Calculated properties

According to DFT (r2SCAN), Mg2TiAl (P4/mmm) (on the lattice of Mg2TiSn) has an avg. NN distance r_NN of 2.991 Å and a mean Al-site bond distance (CN = 12) of 3.035 Å.
At the DFT (r2SCAN) level, orthorhombic ScHf4Ti (Amm2) (biaxially strained by +2.4% in the (100) plane, cell otherwise fixed) shows an avg. NN distance r_NN of 3.092 Å, a minimum distance from Hf to its nearest neighbors of 3.068 Å and a largest Hf–ligand distance in the first coordination shell of 3.330 Å.
According to DFT (r2SCAN), Sc2AlHg (Fm-3m) (on the lattice of Sc2AlIn) has an avg. NN distance r_NN of 3.002 Å and a mean Hg-site bond distance (CN = 8) of 3.002 Å.
According to r2SCAN+rVV10, trigonal WMo2Se2Te4 (P3m1) (biaxially strained by +2% in the (0001) plane, cell otherwise fixed) has an avg. NN distance r_NN of 2.673 Å, a minimum distance from Te to its nearest neighbors of 2.717 Å and a largest Te–ligand distance in the first coordination shell of 2.718 Å.
According to hybrid DFT (HSE06), rhombohedral KRhSe2 (R3m) (biaxially strained by +3% in the (0001) plane, cell otherwise fixed) has an avg. NN distance r_NN of 2.744 Å, a minimum distance from Se to its nearest neighbors of 2.555 Å and a largest Se–ligand distance in the first coordination shell of 2.559 Å.
According to DFT (r2SCAN), rhombohedral Ba2BiNbO6 (R-3) (biaxially strained by +2% in the (0001) plane, cell otherwise fixed) has an avg. NN distance r_NN of 2.207 Å, a minimum distance from O to its nearest neighbors of 2.015 Å and a largest O–ligand distance in the first coordination shell of 2.015 Å.
According to hybrid DFT (HSE06), Rb2TiF6 (Fm-3m) (on the lattice of Cs2TiF6) has an avg. NN distance r_NN of 2.183 Å and a mean Rb-site bond distance (CN = 12) of 3.264 Å.
At the DFT (r2SCAN) level, rhombohedral tantalum(II) oxide (TaO) (R-3m) (fixed VO cell) shows an avg. NN distance r_NN of 2.097 Å and a mean Ta-site bond distance (CN = 6) of 2.097 Å.
At the DFT (r2SCAN) level, PdCuSc2 (Fm-3m) (on the lattice of PdCuAl2) shows an avg. NN distance r_NN of 2.604 Å and a mean Sc-site bond distance (CN = 8) of 2.604 Å.
At the DFT (PBEsol) level, rhombohedral strontium aluminum tantalate (Sr2AlTaO6) (R-3) (fixed Ca2AlTaO6 cell) shows an avg. NN distance r_NN of 2.015 Å and a mean Sr-site bond distance (CN = 3) of 2.568 Å.
At the DFT (r2SCAN) level, tetragonal ordered Ba0.5Sr1.5Zn (P4mm) (+2% strain along the [001] axis, no transverse cell relaxation) shows an avg. NN distance r_NN of 3.397 Å, a minimum distance from Sr to its nearest neighbors of 3.364 Å and a largest Sr–ligand distance in the first coordination shell of 4.506 Å.
According to DFT (r2SCAN), hexagonal AlNiP (P63/mmc) (fixed MgNiP cell) has an avg. NN distance r_NN of 2.379 Å and a mean Al-site bond distance (CN = 12) of 2.831 Å.